Computed values

A (1-10) slab of Cu8Sr16O23 in P-1 (terminated by Sr8O8 over Cu8O7) was studied in r2SCAN, where its outer atoms move out from slab middle (Sr) equals 0.00 Å and its outer atoms move out from slab middle (O) equals -0.02 Å. Within r2SCAN with HSE06 band edges, an O_P center in AgGeSiP3 in Cm (Wyckoff position 2a at (0.5, 0, 0.29), chemical potentials most favourable to the defect) is found to have a formation energy with Fermi level at valence band top (charge -1) of 1.69 eV.